Simulation summary

Within optB88-vdW//rev-vdW-DF2, the decomposition of adsorbed PF2 to adsorbed PF and adsorbed F on the silicon-terminated (10-11) face of hexagonal MoSi2 (remark: the same calculation in rev-vdW-DF2 missed its lab check; the surface itself rearranges) is found to have an activation barrier from the adsorbed reactant of 0.64 eV.
*CH3CCH + *O → *CH2CCH + *OH on Mo(110) was studied in optB88-vdW//rev-vdW-DF2 (remark: not checked against measurements), where its reaction energy (each species adsorbed separately) equals 1.28 eV.
Within optB88-vdW//rev-vdW-DF2, the (110) surface of ZrAl3 (zirconium trialuminide) (No. 139) (outer planes as cut: Al2Zr2/Al4/Al2Zr2/Al4 at depths of 0.0/1.4/2.8/4.3 Å, axes: 4.0 × 4.0 × 17.3 Å) (remark: not checked against measurements) is found to have a work function of 4.1 eV. As measured, ZrAl3 (phase not stated) has a work function of 3.31 eV (1400 K, approximate).
the reaction of H2SO4 with In(OH)2(H2O)–OIn(OH)2(H2O) (model compound for In2O3) that cleaves the In–O linkage in aqueous solution (3 more waters included explicitly, 1 mol dm⁻³ etchant with its components already associated, metal first takes up the new ligand) was studied in LC-ωPBE-D3(BJ)/SMD//B3LYP-D4 (remark: this method missed its lab check; includes the metal's uptake of water; the metal may hold too few waters; forms with a further bridge, which can be much lower, were left out), where its Gibbs energy of the product complex relative to the separated reactants (25 °C) equals -104.6 kJ/mol.
the gas-phase ion-pair formation e⁻ + MoCp(NH2) → Mo(NH2)⁺ + Cp⁻ + e⁻ was studied in CCSD(T)//ωB97X-D3(BJ) (remark: not checked against measurements), where its thermochemical threshold energy at 0 K equals 8.95 eV.
An O atom (bonded to 1 In, 1 Ga and 2 Zn; 3.02 Å from the defect) at an O vacancy holding one H (charge +1; as H on metal; the missing O was bonded to 3 In; nearest metals In at 2.0 Å, In at 2.1 Å, In at 2.3 Å, Zn at 3.1 Å and In at 3.1 Å) in amorphous InGaZnO4 was studied in HSE06 on r2SCAN geometries (remark: such values missed their lab check; a learned potential made the glass), where its quadrupole coupling C_Q of ¹⁷O equals -1.73 MHz.
the gas-phase dissociative electron attachment e⁻ + dmae → (CH3)2NCH2CHO + H⁻ (parent molecule: 2-dimethylaminoethoxyl radical) was studied in CCSD(T)//ωB97X-D3(BJ) (remark: not checked against measurements), where its thermochemical threshold energy at 0 K equals -0.02 eV.
Within HSE06 + Boltzmann transport with a constant mean free path, LaPd2Ga (Pnma) (r2SCAN structure, axes c < b < a) (remark: the same calculation in r2SCAN missed its lab check; a component's sign depends on the scattering that is assumed) is found to have an ordinary weak-field Hall coefficient at 295 K (negative if electron-like) (field along a) of 3.52 ×10⁻¹⁰ m³/C, an ordinary weak-field Hall coefficient at 295 K (negative if electron-like) (field along b) of -1.47 ×10⁻¹⁰ m³/C, an ordinary weak-field Hall coefficient at 295 K (negative if electron-like) (field along c) of 1.72 ×10⁻¹⁰ m³/C and an ordinary weak-field Hall coefficient at 295 K (negative if electron-like) (averaged over directions) of 1.26 ×10⁻¹⁰ m³/C.
Within detailed balance with unit sticking on r2SCAN+rVV10//rev-vdW-DF2, AlH2(CH3CH(CH3)O) on Al3Ti(110) terminated by aluminum (remark: the same calculation in rev-vdW-DF2 missed its lab check on binding energies) is found to have a log10 of the desorption rate constant in s⁻¹ (200 °C) of -9.2, a log10 of the desorption rate constant in s⁻¹ (300 °C) of -4.4 and a log10 of the desorption rate constant in s⁻¹ (400 °C) of -1.1.
the reaction Ga(C2H5)3(g) + SiH4(g) → Ga(C2H5)2(SiH3)(g) + C2H6(g) was studied in ωB97M-V//ωB97X-D3(BJ), where its Eckart tunneling factor at the highest transition state (100 °C) equals 4.8, its Eckart tunneling factor at the highest transition state (200 °C) equals 2.4, its Eckart tunneling factor at the highest transition state (300 °C) equals 1.8 and its Eckart tunneling factor at the highest transition state (400 °C) equals 1.5.
A Cl atom (in Cl4Mo; bonded to Mo, and to Al and Ru of the surface) of reacted MoCl5 (split into Cl4Mo (on Al and Ru) and Cl (on Al and Ru)) on bare RuAl(110) (coverage 1.00 per nm²) was studied in r2SCAN ΔSCF on r2SCAN+rVV10 geometries (remark: its lab check passed, but had no case like this; other products may be lower), where its core-level Cl 2p3/2 binding energy (from the Fermi level, calibrated to one measured line) equals 198.79 eV.
The nitrogen-nitrogen pair (N(O)–N(O)) in ZnO (zinc monoxide) (charge +2, C1 symmetry, local vibrational mode: the only one, mainly a stretch of N-N) was studied in r²SCAN (remark: its lab check passed, but had no case like this; the structure may be metastable in r2SCAN; the structure changed as it relaxed), where its harmonic wavenumber equals 2245 cm-1 and its harmonic wavenumber (¹⁵N in place of ¹⁴N at both of the defect's N) equals 2169 cm-1.